Calculated properties

## Sc4GaC2S (space group P-6m2)
DFT (r2SCAN) results
imaginary dielectric function ε2 (interband only) at 3 eV: 7.1
imaginary dielectric function ε2 (interband only) at 5 eV: 8.3

## La10Bi8O27 (space group P1)
DFT (r2SCAN) results
V/N: 18.2 Å^3/atom